According to r2SCAN+rVV10, Sn2Ca5As6 in Pbam has a lattice contribution to the thermal conductivity along a at 300 K (Boltzmann transport, r2SCAN functional) of 1.04 W/(m·K), a b-axis lattice thermal conductivity at 300 K from the Boltzmann transport equation with r2SCAN of 0.81 W/(m·K), a c-axis lattice thermal conductivity at 300 K from the Boltzmann transport equation with r2SCAN of 2.08 W/(m·K), a κ-weighted median phonon MFP (r2SCAN, BTE, 300 K) of 10.5 nm, an average LTC at 300 K excluding isotope scattering, from r2SCAN Boltzmann transport calculations of 1.32 W/(m·K) and a four-phonon (4ph) share of scattering among the phonons responsible for heat transport at 300 K from the Peierls–Boltzmann equation in r2SCAN of 8.7 %.
At the r2SCAN level, AlLiSi in F-43m shows a lattice contribution to the thermal conductivity along a at 300 K (Boltzmann transport, r2SCAN functional) of 4.58 W/(m·K), a b-axis lattice thermal conductivity at 300 K from the Boltzmann transport equation with r2SCAN of 4.58 W/(m·K), a c-axis lattice thermal conductivity at 300 K from the Boltzmann transport equation with r2SCAN of 4.58 W/(m·K), a κ-weighted median phonon MFP (r2SCAN, BTE, 300 K) of 42.0 nm, an average LTC at 300 K excluding isotope scattering, from r2SCAN Boltzmann transport calculations of 4.59 W/(m·K) and a four-phonon (4ph) share of scattering among the phonons responsible for heat transport at 300 K from the Peierls–Boltzmann equation in r2SCAN of 23.9 %.
At the r2SCAN level, InRbO2 in R-3m shows a lattice contribution to the thermal conductivity along a at 300 K (Boltzmann transport, r2SCAN functional) of 9.25 W/(m·K), a b-axis lattice thermal conductivity at 300 K from the Boltzmann transport equation with r2SCAN of 9.25 W/(m·K), a c-axis lattice thermal conductivity at 300 K from the Boltzmann transport equation with r2SCAN of 5.77 W/(m·K), a κ-weighted median phonon MFP (r2SCAN, BTE, 300 K) of 17.8 nm, an average LTC at 300 K excluding isotope scattering, from r2SCAN Boltzmann transport calculations of 8.15 W/(m·K) and a four-phonon (4ph) share of scattering among the phonons responsible for heat transport at 300 K from the Peierls–Boltzmann equation in r2SCAN of 10.8 %.
According to r2SCAN, chalcopyrite SnBeP2 has a lattice contribution to the thermal conductivity along a at 300 K (Boltzmann transport, r2SCAN functional) of 36.88 W/(m·K), a b-axis lattice thermal conductivity at 300 K from the Boltzmann transport equation with r2SCAN of 36.88 W/(m·K), a c-axis lattice thermal conductivity at 300 K from the Boltzmann transport equation with r2SCAN of 32.99 W/(m·K), a κ-weighted median phonon MFP (r2SCAN, BTE, 300 K) of 437.8 nm, an average LTC at 300 K excluding isotope scattering, from r2SCAN Boltzmann transport calculations of 42.08 W/(m·K) and a four-phonon contribution to the total scattering rate of heat-carrying phonons at 300 K (r2SCAN) of 6.8 %.